First-principles data

## amorphous InGaZnO4 (cooled at 270 K/ps), Ga atom (bonded to 4 O; 2.85 Å from the defect) at an O vacancy holding two H (charge +2; as one H on metal and a hydroxyl; the missing O was bonded to 2 Ga and 1 Zn; nearest metals Ga at 1.8 Å, Zn at 1.9 Å, Ga at 2.4 Å, In at 2.8 Å and Zn at 3.6 Å)
HSE06 on r²SCAN geometries results
remark: such values missed their lab check; a learned potential made the glass; includes a lasting rearrangement of the glass
⁷¹Ga quadrupole coupling C_Q (eQV_zz/h): 15.3 MHz

## amorphous oxide of Ga and Zn in the atomic ratio 2:1, Ga atom (bonded to 4 O at 1.80 to 1.87 Å) (the lower in coupling of 2 such), defect-free, melt-quenched sample 1
r2SCAN meta-GGA results
remark: such values missed their lab check; a learned potential made the glass
⁷¹Ga quadrupole coupling C_Q (eQV_zz/h): -13.4 MHz
asymmetry parameter of the nuclear quadrupole interaction: 0.52

## am-Ga2O3, Ga atom (bonded to 5 O at 1.85 to 2.24 Å), defect-free, melt-quenched sample 4
r²SCAN with semicore states results
remark: such values missed their lab check; a learned potential made the glass
⁷¹Ga quadrupole coupling C_Q (eQV_zz/h): 15.6 MHz

## amorphous mixed oxide of indium, gallium and zinc in the atomic proportions 1:2:1, Ga atom (neighbours O at 1.81, 1.86 and 1.92 Å; H at 1.55 Å; nearest metal Zn at 2.99 Å; 1.55 Å from the defect) at an O vacancy holding one H (charge -1; as H on metal; the missing O was bonded to 3 In and 1 Ga; nearest metals Ga at 2.3 Å, In at 2.3 Å, In at 2.4 Å, In at 2.5 Å and Zn at 3.1 Å)
LAK on r²SCAN geometries results
remark: such values missed their lab check; a learned potential made the glass; it may ionize in a larger cell; metals trap two of the electrons, and in HSE06 such forms are almost never as stable as charge +1; includes a lasting rearrangement of the glass
⁷¹Ga quadrupole coupling C_Q (eQV_zz/h): 23.7 MHz
asymmetry parameter of the nuclear quadrupole interaction: 0.81

## amorphous mixed oxide of indium, gallium and zinc in the atomic proportions 1:4:1, Ga atom (bonded to 4 O; 3.38 Å from the defect) at interstitial H (charge -1; as H on metal; nearest metals Ga at 1.6 Å, Zn at 2.5 Å, Ga at 2.7 Å, In at 2.9 Å and In at 3.3 Å)
r2SCAN meta-GGA results
remark: such values missed their lab check; a learned potential made the glass; usually not the lowest form at this charge
⁷¹Ga quadrupole coupling C_Q (eQV_zz/h): 20.3 MHz
asymmetry parameter of the nuclear quadrupole interaction: 0.10

## amorphous oxide of In and Ga in the atomic ratio 1:1, Ga atom (bonded to 4 O at 1.81 to 1.88 Å), defect-free, melt-quenched sample 1
HSE06 on r²SCAN geometries results
remark: such values missed their lab check; a learned potential made the glass
⁷¹Ga quadrupole coupling C_Q (eQV_zz/h): 15.1 MHz

## amorphous mixed oxide of indium, gallium and zinc in the atomic proportions 1:3:2, Ga atom (bonded to 4 O; 3.20 Å from the defect) at an O vacancy holding one H (charge +1; as H on metal; the missing O was bonded to 2 Ga and 1 Zn; nearest metals Ga at 2.0 Å, Ga at 2.0 Å, Zn at 2.9 Å, Ga at 3.2 Å and Ga at 3.3 Å)
HSE06 on r²SCAN geometries results
remark: such values missed their lab check; a learned potential made the glass
⁷¹Ga quadrupole coupling C_Q (eQV_zz/h): 21.7 MHz